La3Si in Pnma by PBEsol => shear elastic modulus 19 GPa, elastic modulus 49 GPa
HfTaSi in #139 by r2SCAN+rVV10 => shear elastic modulus 74 GPa, elastic modulus 195 GPa
Mn$_2$Ru$_4$GaGe in #166 by r²SCAN => shear elastic modulus 131 GPa, elastic modulus 331 GPa
Mn4FeGa in C2/m by r2SCAN+rVV10 => shear elastic modulus 76 GPa, elastic modulus 183 GPa
ZrTaNi6 in Pmma by r²SCAN => shear elastic modulus 90 GPa, elastic modulus 237 GPa
La$_6$MgSi$_2$ in #189 by r²SCAN => shear elastic modulus 17 GPa, elastic modulus 44 GPa
LaMn$_2$PN in #63 by r²SCAN => shear elastic modulus 81 GPa, elastic modulus 194 GPa
SrPbO$_2$ in #11 by r²SCAN => shear elastic modulus 14 GPa, elastic modulus 35 GPa
La$_5$Pb$_2$Sn$_2$ in #64 by r2SCAN+rVV10 => shear elastic modulus 20 GPa, elastic modulus 54 GPa
Ag$_8$CuCd$_3$Sn$_4$Se$_{12}$S$_4$ in #8 by r2SCAN+rVV10 => shear elastic modulus 12 GPa, elastic modulus 33 GPa
SrCr$_{10}$O$_{15}$ in #64 by r2SCAN+U => shear elastic modulus 85 GPa, elastic modulus 219 GPa
ordered Mg$_{1.5}$Zn$_{0.5}$Au in #164 by r²SCAN => shear elastic modulus 29 GPa, elastic modulus 77 GPa